compound  case  theory  remark  result
H-covered Si(001)-2×1  reaction GaCl3(g) + H* → GaCl2* + HCl(g) (exchange with a surface group; the two bonds swap partners) at a surface Si atom, 2.36 nm² cell  r2SCAN+rVV10  not checked against measurements  adsorption energy of the reactant before it reacts (negative values mean binding) -0.66 eV; reaction energy ΔE, separated reactants → separated products 0.21 eV; energy of the adsorbed products relative to the separated reactants, before desorption -0.19 eV; energy of desorption of the gaseous product 0.39 eV
α-cristobalite SiO2(101) with 4.9 single silanols per nm²  reaction O-H* + SiH2(NHtBu)2 → O-SiH(NHtBu)2* + H2 (first ligand exchange), 1.63 nm² cell  r2SCAN+rVV10  not checked against measurements  ΔE$_{ads}$ of the pre-reaction complex (negative when bound) -1.23 eV; overall reaction energy ΔE (isolated reactants → isolated products) -2.10 eV; reaction energy ΔE$_r$ before product desorption, referenced to the separated reactants -2.14 eV; volatile by-product desorption energy 0.05 eV